Simulation summary

1. Lu- and Nb-codoped o-Hf₀.₅Zr₀.₅O₂ (Pca2₁), Lu at 12.5% and Nb at 12.5% of the cation sublattice, fully relaxed, one Hf₁₂Zr₁₂Lu₄Nb₄O₆₄ special quasirandom structure (SQS), single-domain, x_1 along the long axis and x_3 along P, with P referenced to fluorite: r²SCAN (remark: not checked against measurements) piezoelectric constant e33 -1.53 C/m2, piezoelectric constant e31 -2.48 C/m2, piezoelectric constant e32 -1.90 C/m2, piezoelectric constant e15 -0.40 C/m2, piezoelectric constant e24 0.75 C/m2
2. polar orthorhombic (Pca21) ZrO2 with Gd on 6.25% of the cation sites and compensating vacancies on 1.56% of the O sites, (111) film at 0% biaxial strain, one quasi-random Zr30Gd2O63 cell, single domain, axis 1 the long one and 3 along the polarization as counted from fluorite: r2SCAN+rVV10 (remark: not checked against measurements) piezoelectric constant e33 -1.08 C/m2, piezoelectric constant e31 -0.73 C/m2, piezoelectric constant e32 -1.63 C/m2, piezoelectric constant e15 -0.03 C/m2, piezoelectric constant e24 0.86 C/m2
3. polar orthorhombic (Pca21) Hf₀.₅Zr₀.₅O₂ with Ti on 6.25% of the cation sites, biaxially strained (-3%) (001) film, one Hf₁₅Zr₁₅Ti₂O₆₄ special quasi-random supercell, monodomain state, direction 1 the long axis and direction 3 the polar axis, with P measured from fluorite: r2SCAN+rVV10 (remark: not checked against measurements; functionals disagree widely) piezoelectric constant e33 -0.43 C/m2
4. polar orthorhombic ZrO₂ (space group 29) with cation-site Ca at 6.25% and compensating O vacancies on 3.12% of the O sublattice, fully relaxed, one Zr₃₀Ca₂O₆₂ special quasirandom structure (SQS), single-domain, x_1 along the long axis and x_3 along P, with P referenced to fluorite: HSE (remark: not checked against measurements; the polar phase is strongly distorted) piezoelectric constant e33 0.19 C/m2, piezoelectric constant e31 0.91 C/m2, piezoelectric constant e32 -1.17 C/m2, piezoelectric constant e15 0.14 C/m2, piezoelectric constant e24 0.83 C/m2
5. La-doped wurtzite Al₀.₆₇Sc₀.₃₃N with La on 8.33% of cation sites, (0001) monodomain film, in-plane biaxial strain 0%, a single quasi-random Al₂₈Sc₁₆La₄N₄₈ configuration: DFT-LDA (remark: not checked against measurements) piezoelectric constant e33 2.66 C/m2, piezoelectric constant e31 -0.68 C/m2, piezoelectric constant e15 -0.46 C/m2, piezoelectric modulus e31,f of a laterally clamped film -2.35 C/m2
6. wurtzite-type GaN with zinc substituted on 16.7% and zirconium on 16.7% of the cation sites, (0001) monodomain film, in-plane biaxial strain 0%, a single quasi-random Ga₃₂Zn₈Zr₈N₄₈ configuration: r2SCAN+rVV10 (remark: not checked against measurements) piezoelectric constant e33 1.78 C/m2, piezoelectric constant e31 -0.53 C/m2, piezoelectric constant e15 -0.29 C/m2, piezoelectric modulus e31,f of a laterally clamped film -1.30 C/m2
7. polar orthorhombic (Pca21) Hf0.5Zr0.5O2 with Si on 3.12% of the cation sites and uncompensated vacancies on 1.56% of the O sites, stress-free, one quasi-random Zr16Hf15SiO63 cell, single domain, axis 1 the long one and 3 along the polarization as counted from fluorite: DFT-LDA (remark: not checked against measurements) piezoelectric constant e33 -1.34 C/m2, piezoelectric constant e31 -1.09 C/m2, piezoelectric constant e32 -1.45 C/m2, piezoelectric constant e15 -0.12 C/m2, piezoelectric constant e24 0.75 C/m2
8. wz-AlN alloyed with As at an anion fraction of 8.33%, variable-cell relaxation to zero stress, Al₄₈N₄₄As₄ supercell, single-domain state: r2SCAN+rVV10 (remark: not checked against measurements) piezoelectric constant e33 1.39 C/m2, piezoelectric constant e31 -0.45 C/m2, piezoelectric constant e15 -0.28 C/m2, piezoelectric modulus e31,f of a laterally clamped film -0.81 C/m2
9. polar orthorhombic HfO₂ (space group 29) with cation-site Be at 9.38% and compensating O vacancies on 4.69% of the O sublattice, fully relaxed, one Hf₂₉Be₃O₆₁ special quasirandom structure (SQS), single-domain, x_1 along the long axis and x_3 along P, with P referenced to fluorite: HSE (remark: not checked against measurements; the polar phase is strongly distorted; a more distorted form of the stress-free polar phase is lower) piezoelectric constant e33 -0.78 C/m2, piezoelectric constant e31 -1.13 C/m2, piezoelectric constant e32 -0.95 C/m2, piezoelectric constant e15 -0.10 C/m2, piezoelectric constant e24 0.44 C/m2
10. polar orthorhombic HfO₂ (space group 29) with cation-site Al at 6.25% and compensating O vacancies on 1.56% of the O sublattice, biaxially strained (0%) (111) film, one Hf₃₀Al₂O₆₃ special quasi-random supercell, monodomain state, direction 1 the long axis and direction 3 the polar axis, with P measured from fluorite: GGA-PBEsol (remark: not checked against measurements) piezoelectric constant e33 -1.52 C/m2, piezoelectric constant e31 -1.97 C/m2, piezoelectric constant e32 -1.62 C/m2, piezoelectric constant e15 -0.42 C/m2, piezoelectric constant e24 0.83 C/m2
11. wurtzite ZnO with Sr on 4.17% of the cation sites, stress-free, one quasi-random Zn46Sr2O48 cell, single domain: GGA-PBEsol (remark: not checked against measurements) piezoelectric constant e33 1.27 C/m2, piezoelectric constant e31 -0.62 C/m2, piezoelectric constant e15 -0.49 C/m2, piezoelectric modulus e31,f of a laterally clamped film -1.30 C/m2
12. Yb-doped wurtzite AlN with Yb on 33.3% of cation sites, 0 GPa, Al₃₂Yb₁₆N₄₈ quasirandom supercell, single configuration, one polar domain: r2SCAN+rVV10 (remark: not checked against measurements) piezoelectric constant e33 2.19 C/m2, piezoelectric constant e31 -0.77 C/m2, piezoelectric constant e15 -0.34 C/m2, piezoelectric modulus e31,f of a laterally clamped film -1.99 C/m2
13. Y-doped wurtzite GaN with Y on 33.3% of cation sites, (0001) monodomain film, in-plane biaxial strain -2%, a single quasi-random Ga₃₂Y₁₆N₄₈ configuration: r2SCAN+rVV10 (remark: not checked against measurements) piezoelectric constant e33 1.32 C/m2, piezoelectric constant e31 -0.80 C/m2, piezoelectric constant e15 -0.59 C/m2, piezoelectric modulus e31,f of a laterally clamped film -1.48 C/m2
14. Lu-doped wurtzite AlN with Lu on 41.7% of cation sites, 0 GPa, Al₂₈Lu₂₀N₄₈ quasirandom supercell, single configuration, one polar domain: HSE (remark: not checked against measurements) piezoelectric constant e33 2.30 C/m2, piezoelectric constant e31 -0.72 C/m2, piezoelectric constant e15 -0.28 C/m2, piezoelectric modulus e31,f of a laterally clamped film -2.23 C/m2
15. polar orthorhombic Hf₀.₅Zr₀.₅O₂ (space group 29) with cation-site Ba at 3.12% and compensating O vacancies on 1.56% of the O sublattice, biaxially strained (0%) (111) film, one Zr₁₆Hf₁₅BaO₆₃ special quasi-random supercell, monodomain state, direction 1 the long axis and direction 3 the polar axis, with P measured from fluorite: GGA-PBEsol (remark: not checked against measurements) piezoelectric constant e33 -1.46 C/m2, piezoelectric constant e31 -1.50 C/m2, piezoelectric constant e32 -1.72 C/m2, piezoelectric constant e15 -0.25 C/m2, piezoelectric constant e24 0.64 C/m2
16. polar orthorhombic Hf₀.₅Zr₀.₅O₂ (space group 29) with cation-site La at 18.8% and compensating O vacancies on 4.69% of the O sublattice, fully relaxed, one Hf₁₃Zr₁₃La₆O₆₁ special quasirandom structure (SQS), single-domain, x_1 along the long axis and x_3 along P, with P referenced to fluorite: GGA-PBEsol (remark: not checked against measurements; functionals disagree widely) piezoelectric constant e33 -0.41 C/m2
17. wurtzite-type AlN with calcium substituted on 16.7% and tantalum on 8.33% of the cation sites, 0 GPa, Al₃₆Ca₈Ta₄N₄₈ quasirandom supercell, single configuration, one polar domain: GGA-PBEsol (remark: not checked against measurements) piezoelectric constant e33 1.75 C/m2, piezoelectric constant e31 -0.56 C/m2, piezoelectric constant e15 -0.40 C/m2, piezoelectric modulus e31,f of a laterally clamped film -1.41 C/m2
18. polar orthorhombic (Pca21) Hf0.5Zr0.5O2, (101) film at +3% biaxial strain, one quasi-random Hf16Zr16O64 cell, single domain, axis 1 the long one and 3 along the polarization as counted from fluorite: r2SCAN+rVV10 (remark: not checked against measurements; functionals disagree widely) piezoelectric constant e33 -2.29 C/m2
19. Y-doped wurtzite Al₀.₆₇Sc₀.₃₃N with Y on 12.5% of cation sites, 0 GPa, Al₂₆Sc₁₆Y₆N₄₈ quasirandom supercell, single configuration, one polar domain: r2SCAN+rVV10 (remark: not checked against measurements) piezoelectric constant e33 2.82 C/m2, piezoelectric constant e31 -0.80 C/m2, piezoelectric constant e15 -0.24 C/m2, piezoelectric modulus e31,f of a laterally clamped film -2.82 C/m2
20. Pca2_1 ZrO₂:(La,Ge) with 6.25% La and 3.12% Ge on the cation sublattice and 1.56% charge-compensating V_O on the O sublattice, fully relaxed, one Zr₂₉La₂GeO₆₃ special quasirandom structure (SQS), single-domain, x_1 along the long axis and x_3 along P, with P referenced to fluorite: GGA-PBEsol (remark: not checked against measurements) piezoelectric constant e33 -1.06 C/m2, piezoelectric constant e31 -0.93 C/m2, piezoelectric constant e32 -1.27 C/m2, piezoelectric constant e15 0.25 C/m2, piezoelectric constant e24 0.62 C/m2
21. polar orthorhombic Hf₀.₅Zr₀.₅O₂ (space group 29) with cation-site Fe at 6.25% and compensating O vacancies on 1.56% of the O sublattice, fully relaxed, one Hf₁₅Zr₁₅Fe₂O₆₃ special quasirandom structure (SQS), single-domain, x_1 along the long axis and x_3 along P, with P referenced to fluorite: HSE (remark: not checked against measurements) piezoelectric constant e33 -1.47 C/m2, piezoelectric constant e31 -2.28 C/m2, piezoelectric constant e32 -1.72 C/m2, piezoelectric constant e15 -0.35 C/m2, piezoelectric constant e24 0.58 C/m2
22. wurtzite-type AlN with magnesium substituted on 16.7% and hafnium on 16.7% of the cation sites, (0001) monodomain film, in-plane biaxial strain +2%, a single quasi-random Al₃₂Mg₈Hf₈N₄₈ configuration: r²SCAN (remark: not checked against measurements) piezoelectric constant e33 2.99 C/m2, piezoelectric constant e31 -0.59 C/m2, piezoelectric constant e15 -0.13 C/m2, piezoelectric modulus e31,f of a laterally clamped film -2.54 C/m2
23. wurtzite-type AlN with beryllium substituted on 16.7% and silicon on 16.7% of the cation sites, 0 GPa, Al₃₂Be₈Si₈N₄₈ quasirandom supercell, single configuration, one polar domain: r²SCAN (remark: not checked against measurements) piezoelectric constant e33 1.21 C/m2, piezoelectric constant e31 -0.36 C/m2, piezoelectric constant e15 -0.16 C/m2, piezoelectric modulus e31,f of a laterally clamped film -0.67 C/m2
24. wurtzite GaN with substitutional Mg on 18.8% of cations, charge-compensated by N vacancies on 6.25% of the N sublattice, 0 GPa, Ga₃₉Mg₉N₄₅ quasirandom supercell, single configuration, one polar domain: HSE (remark: not checked against measurements) piezoelectric constant e33 0.90 C/m2, piezoelectric constant e31 -0.39 C/m2, piezoelectric constant e15 -0.30 C/m2, piezoelectric modulus e31,f of a laterally clamped film -0.65 C/m2
25. polar orthorhombic Hf₀.₅Zr₀.₅O₂ (space group 29) with cation-site Mg at 3.12% and compensating O vacancies on 1.56% of the O sublattice, biaxially strained (+3%) (111) film, one Zr₁₆Hf₁₅MgO₆₃ special quasi-random supercell, monodomain state, direction 1 the long axis and direction 3 the polar axis, with P measured from fluorite: GGA-PBEsol (remark: not checked against measurements) piezoelectric constant e33 -1.24 C/m2, piezoelectric constant e31 -2.65 C/m2, piezoelectric constant e32 -1.94 C/m2, piezoelectric constant e15 -0.38 C/m2, piezoelectric constant e24 0.93 C/m2
26. polar orthorhombic (Pca21) HfO2 with Si on 6.25% of the cation sites, (001) film at -1% biaxial strain, one quasi-random Hf30Si2O64 cell, single domain, axis 1 the long one and 3 along the polarization as counted from fluorite: r²SCAN (remark: not checked against measurements) piezoelectric constant e33 -1.68 C/m2, piezoelectric constant e31 -2.51 C/m2, piezoelectric constant e32 -1.66 C/m2, piezoelectric constant e15 -0.57 C/m2, piezoelectric constant e24 0.84 C/m2
27. wurtzite GaN with Ca on 12.5% of the cation sites and Sn on 12.5% of the cation sites, stress-free, one quasi-random Ga36Ca6Sn6N48 cell, single domain: r2SCAN+rVV10 (remark: not checked against measurements) piezoelectric constant e33 1.09 C/m2, piezoelectric constant e31 -0.47 C/m2, piezoelectric constant e15 -0.33 C/m2, piezoelectric modulus e31,f of a laterally clamped film -0.86 C/m2
28. ferroelectric Pca21-phase Hf₀.₅Zr₀.₅O₂ with uncompensated V_O (1.56% of O sites), biaxially strained (-2%) (001) film, one Hf₁₆Zr₁₆O₆₃ special quasi-random supercell, monodomain state, direction 1 the long axis and direction 3 the polar axis, with P measured from fluorite: r2SCAN+rVV10 (remark: not checked against measurements) piezoelectric constant e33 -1.10 C/m2, piezoelectric constant e31 -0.87 C/m2, piezoelectric constant e32 -1.70 C/m2, piezoelectric constant e15 -0.04 C/m2, piezoelectric constant e24 0.81 C/m2
29. polar orthorhombic HfO₂ (space group 29) with cation-site Gd at 6.25% and compensating O vacancies on 1.56% of the O sublattice, biaxially strained (+1%) (001) film, one Hf₃₀Gd₂O₆₃ special quasi-random supercell, monodomain state, direction 1 the long axis and direction 3 the polar axis, with P measured from fluorite: DFT-LDA (remark: not checked against measurements) piezoelectric constant e33 -1.70 C/m2, piezoelectric constant e31 -1.48 C/m2, piezoelectric constant e32 -1.40 C/m2, piezoelectric constant e15 -0.24 C/m2, piezoelectric constant e24 0.61 C/m2
30. wurtzite-type AlN with zinc substituted on 4.17% and silicon on 4.17% of the cation sites, 0 GPa, Al₄₄Zn₂Si₂N₄₈ quasirandom supercell, single configuration, one polar domain: r²SCAN (remark: not checked against measurements) piezoelectric constant e33 1.40 C/m2, piezoelectric constant e31 -0.56 C/m2, piezoelectric constant e15 -0.30 C/m2, piezoelectric modulus e31,f of a laterally clamped film -0.94 C/m2
31. polar orthorhombic (Pca21) ZrO2 with Al on 12.5% of the cation sites and Ta on 12.5% of the cation sites, stress-free, one quasi-random Zr24Al4Ta4O64 cell, single domain, axis 1 the long one and 3 along the polarization as counted from fluorite: GGA-PBEsol (remark: not checked against measurements) piezoelectric constant e33 -1.80 C/m2, piezoelectric constant e31 -2.90 C/m2, piezoelectric constant e32 -2.03 C/m2, piezoelectric constant e15 -0.47 C/m2, piezoelectric constant e24 0.70 C/m2
32. wurtzite Al₀.₇₅Sc₀.₂₅N doped with Hf (6.25% of cation sites), charge-compensated by cation vacancies (2.08% of cation sites), 0 GPa, Al₃₂Sc₁₂Hf₃N₄₈ quasirandom supercell, single configuration, one polar domain: r2SCAN+rVV10 (remark: not checked against measurements) piezoelectric constant e33 2.72 C/m2, piezoelectric constant e31 -0.68 C/m2, piezoelectric constant e15 -0.21 C/m2, piezoelectric modulus e31,f of a laterally clamped film -2.26 C/m2